Simulation summary

In6GaN7 (indium gallium nitride) (space group R-3), neutral V_In defect, 28-atom cell, chemical potentials of the pure elements by HSE06 hybrid DFT (remark: doubtful: it includes the strain energy of another functional's geometry) => defect formation energy 5.26 eV
Ca-Zn-Al compound Ca5Zn2Al (space group Fmmm), neutral Zn_Al defect, 32-atom supercell by r2SCAN meta-GGA => density of states within about 0.4 eV of the Fermi energy 0.791 states/eV per atom
Ag6GeSO8 (space group I41/amd), W_Ag defect (5-fold site), 1 of 12 replaced by DFT (PBEsol) (remark: doubtful: the moment doesn't fit the electron count, so bands are partly filled on this k-mesh) => total magnetic moment per cell 1.148 Bohr magnetons, highest spin moment of any atom 0.315 Bohr magnetons
AgSO4 (space group I-4), Se_O defect, 1 of 16 replaced by vdW-DF2 (remark: doubtful: it includes the strain energy of another functional's geometry) => substitutional energy 1.81 eV
CrMoAs2 (chromium molybdenum arsenide) (space group Pmc21), (010) surface plane, film 12.5 angstroms in thickness by HSE06 hybrid DFT => calculated band gap 0.00 eV
V-W-Mo compound V3W2Mo3 (space group Immm), (010) surface plane, film 10.9 angstroms in thickness by N12 => density of states within about 0.2 eV of the Fermi energy 0.777 states/eV per atom
V2MgP2O10 (space group C2/m), neutral Vac_O defect (site 1 of 4), 30-atom supercell by r2SCAN meta-GGA => total magnetic moment per cell 6 Bohr magnetons, highest spin moment of any atom 2.056 Bohr magnetons
Zr2CoSi2 (zirconium cobalt silicide) (space group C2/m) by HSE12s => calculated band gap 0.00 eV
Sc-Rh-Zn compound Sc2RhZn (space group Fm-3m), neutral V_Rh defect, 32-atom cell, chemical potentials of the pure elements by HSE06 hybrid DFT (remark: doubtful: it includes the strain energy of another functional's geometry) => defect formation energy 2.98 eV
GaIn7P4As4 (space group Pmm2), S_As defect (next to 4 In), 1 of 8 replaced by DFT (PBEsol) (remark: doubtful) => substitutional energy -0.43 eV
Mo4S5Se2Te, sheet by DFT-LDA (remark: doubtful) => VBM depth below vacuum 5.58 eV
Ir-Cu-Al compound Ir3Cu4Al3 (space group P2/m), (100) surface plane, film 22.5 angstroms in thickness by DFT (PBEsol) => vacuum work function 4.70 eV
Hg2MgCd5Te8 (mercury magnesium cadmium telluride) (space group Pm) by DFT (PBEsol) (remark: doubtful: the gap is so narrow that the bands may be inverted) => hole eff. mass (directional harmonic avg.) 0.072 m0
Au-Ga-Sn compound Au8Ga3Sn2 (space group C2/m) by r2SCAN meta-GGA => density of states within about 0.4 eV of the Fermi energy 0.295 states/eV per atom
Nb-W-Mo compound NbW5Mo4 (space group P4/mmm), (101) surface plane, film 12.4 angstroms in thickness by DFT (PBEsol) => density of states within about 0.2 eV of the Fermi energy 0.758 states/eV per atom
MgHg4Te5 (magnesium mercury telluride) (space group R3m), (010) surface plane, film 6.9 angstroms in thickness by r2SCAN meta-GGA (remark: doubtful: the cell's symmetry or starting geometry may have kept it from a lower structure) => EA 3.96 eV
Mg-Y-Zn compound Mg4Y5Zn (space group P4/mmm), Ca_Y defect (site 2 of 3), doped with 20% calcium by WC => density of states within about 0.4 eV of the Fermi energy 0.980 states/eV per atom
4H-Ag (space group P63/mmc), Mg substituting for Ag (site 1 of 2), 1 in 48 by DFT-LDA (remark: doubtful: it includes the strain energy of another functional's geometry) => substitutional energy -0.73 eV
SnGe2Te3 (space group P3m1), Sb_Te defect (site 3 of 3), doped with 8.33% antimony by r2SCAN+rVV10 => cell parameter a 4.203 angstrom, unit-cell parameter c 11.25 angstrom, avg. dopant–NN distance (3 neighbors) 2.770 angstrom, ΔV/V (per-atom volumes) -0.975 %
Sc-Ir-Ga compound ScIrGa (space group Pnma) by HISS => density of states within about 0.4 eV of the Fermi energy 0.399 states/eV per atom
Mg-Au-Zn compound MgAu3Zn4 (space group C2/m), (010) surface plane, film 9.1 angstroms in thickness by HSE06 hybrid DFT => calculated band gap 0.00 eV
Nb5Si3 (niobium silicide) (space group P63/mcm), W_Si defect, doped with 16.7% tungsten by r2SCAN meta-GGA => cell parameter a 7.597 angstrom, unit-cell parameter c 5.266 angstrom, avg. dopant–NN distance (11 neighbors) 2.808 angstrom, ΔV/V (per-atom volumes) 2.285 %
Hf2TiCrN4 (hafnium titanium chromium nitride) (space group I-4m2), (100) surface plane, film 6.6 angstroms in thickness by DFT (PBEsol) => magnetic moment 0.33 Bohr magnetons per atom
CaSr2BN3 (space group P4/mmm), (110) surface plane, film 10.4 angstroms in thickness by rev-vdW-DF2 => EA 1.86 eV
HgCuAgGeSe4 (space group I-4) by HSE06 hybrid DFT => calculated maximum bandgap in the neighbourhood of the Fermi energy 0.426 eV, calculated occupied-unoccupied gap 0.426 eV
CaIn2TiO6 (calcium indium titanium oxide) (space group R3), neutral Ti_In defect (site 1 of 2), 40-atom supercell by r2SCAN+D3(BJ)-ATM => total magnetic moment per cell 0.926 Bohr magnetons, highest spin moment of any atom 0.189 Bohr magnetons
Zr-Ni-Ir compound Zr2NiIr3 (space group R-3m) by HSE06 hybrid DFT (remark: doubtful: it includes the strain energy of another functional's geometry) => E_form -0.75 eV/atom
Sr-Ca-Zn compound Sr3CaZn2 (space group P4mm) by r2SCAN+SOC (remark: doubtful: it includes the strain energy of another functional's geometry) => E_form -0.13 eV/atom
Cs2Se (cesium selenide) (space group Fdd2), (010) surface plane, film 19.2 angstroms in thickness by DFT (PBEsol) => avg. NN distance r_NN 3.470 angstrom, vertical distance between the film's topmost and bottommost nuclei 17.09 angstrom, shortest interatomic distance 3.463 angstrom
Al3In3P2As4 (space group C222), neutral As_Al defect (next to 4 As), 24-atom supercell by DFT (PBEsol) => calculated occupied-unoccupied gap 0.072 eV
Nb-W-Mo compound Nb2WMo (space group P4/mmm), neutral Mo_Nb defect, 32-atom cell, chemical potentials of the pure elements by HSE06 hybrid DFT (remark: doubtful: it includes the strain energy of another functional's geometry) => defect formation energy 0.01 eV
KCrC4H4O10 (space group C2/m), neutral O vacancy (site 2 of 3), 40-atom cell by r2SCAN+rVV10 => total magnetic moment per cell 6 Bohr magnetons, highest spin moment of any atom 2.592 Bohr magnetons